first activated complex in the rupture of the Si-O bond of the SiO2 model cluster Si(OH)F2-OSiH3 by the F⁻ anion in aqueous medium, 4 further explicit waters, etchant at 1 mol/L, associative path; at this point: Si-F forms / B3LYP-D4/C-PCM (remark: the vibrations don't confirm a saddle) / Si-O distance (bond to the leaving group) 1.613 Å / magnitude of the imaginary frequency 19 cm-1 / Si-F distance (forming bond) 2.418 Å / angle between the forming bond and the bond to the leaving group 79 degrees